First-principles data

[DFT-PBEsol] AgMgAsS4 in No. 82: static k value = 10.0